DFT results

## Ti3ReRh2 (space group P4/mmm)
r2SCAN results
perceptual lightness L*: 80
CIELAB a* (+ red, − green): -2
yellowness (b*): 4
CIELAB chroma C*: 4

## BaV3(BO3)4 (space group P1)
r2SCAN+U results
2p orbital population per O atom (occupied states): 5.0
O 2p-band center vs. VBM (occupied states): -4.63 eV

## YZrP (space group I4/mmm)
r2SCAN results
4d orbital population per Y atom (occupied states): 2.2
occupied Y 4d band centre relative to E_F: -2.23 eV
4d orbital population per Zr atom (occupied states): 3.2
occupied Zr 4d band centre relative to E_F: -1.84 eV
3p orbital population per P atom (occupied states): 3.8
occupied P 3p band centre relative to E_F: -3.69 eV

## Cs3Na2I3Cl2 (space group I4/mmm)
HSE06 results
computed band gap E_g: 4.8 eV

## ZnCo4S8 (space group F-43m)
HSE06 results
computed band gap E_g: 0.0 eV

## Ti3TaFe2 (space group P4/mmm)
r2SCAN results
ε_2^inter(0.5 eV): 57
ε_2^inter(0.75 eV): 49
ε_2^inter(1 eV): 43
ε_2^inter(1.25 eV): 37
ε_2^inter(1.5 eV): 28
ε_2^inter(2 eV): 25

## SmYO2(O2) (space group Cm)
r2SCAN shifted to the HSE06 gap results
long-wavelength limit of the optical refractive index n_∞: 1.93
ion-clamped dielectric constant: 3.73
index of refraction n for 589 nm light: 1.96
long-wavelength Δn: 0.128
589 nm birefringence: 0.138
V-number: 46

## Nb3SCl7 (space group P3m1)
r2SCAN+rVV10 results
niobium electric field gradient (V_zz): -9.80 ×10²¹ V/m²
quadrupole asymmetry parameter for niobium: 0.04
magnitude of the Nb quadrupole coupling constant: 75.8 MHz
highest NQR transition frequency for Nb: 12.6 MHz
sulfur electric field gradient (V_zz): -1.90 ×10²¹ V/m²
quadrupole asymmetry parameter for sulfur: 0.00

## Hf4Nb2In3C3 (space group C2/c)
r2SCAN results
computed band gap E_g: 0.0 eV

## Ga2SbTe4Cl7 (space group P21/c)
r2SCAN+rVV10 results
a-axis electron effective mass: 0.57 m₀
m_e* along b: 5.3 m₀
electron effective mass perpendicular to the ab plane: 6.5 m₀

## Rb2BeCl4 (space group P21/m)
r2SCAN+rVV10 results
effective mass of electrons: 0.43 m₀

## BaSrRh4Sn2 (space group P-6m2)
r2SCAN results
volume: 24 Å³ per atom